DFT results

| Formula | Space group | Method | Remark | Result |
|---|---|---|---|---|
| NbWSi₂C₄ | P3m1 | r2SCAN+SOC | - | density of states within about 0.2 eV of the Fermi level 0.333 states/eV per atom |
| Ag₂CdZrSe₂Te₂ | Fmm2 | PET-OMAD-S (machine-learned potential) | - | volume 29.7 Å³ per atom |
| YSAt | P2₁/m | hybrid DFT (HSE06) | - | formation energy -2.05 eV per atom |
| C₃BrN | P2₁/m | rVV10 | doubtful: it relaxed to a cell whose proportions differ from the given one's by over 8% | lowest optical phonon at the zone centre (negative if imaginary) 40.36 cm⁻¹ |